{"formula": "orthorhombic Mn3P4", "sg": "Immm", "xc": "r²SCAN", "remark": "doubtful: it includes the strain energy of another functional's geometry", "heat of formation [eV atom⁻¹]": 0.18}
{"formula": "trigonal Ca2Al2S2Se3", "sg": "P-3m1", "xc": "r2SCAN+D3(BJ)", "heat of formation [eV atom⁻¹]": -1.67}
{"formula": "Hf2MoSe2Te4", "sg": "P3m1", "xc": "PET-OMat-S (machine-learned potential)", "remark": "doubtful: it includes the strain energy of another functional's geometry", "heat of formation [eV atom⁻¹]": -0.56}
{"formula": "tetragonal La4Pd5In", "sg": "P4/mmm", "xc": "SevenNet-l3i5 (machine-learned potential)", "heat of formation [eV atom⁻¹]": -0.72}